compound; symmetry; method; remark; highest Γ-point phonon frequency [cm⁻¹]
rhombohedral ScKS2; #166; SOGGA; without LO-TO splitting; 335
orthorhombic ZnPtTi; #63; HSE06; without LO-TO splitting; 271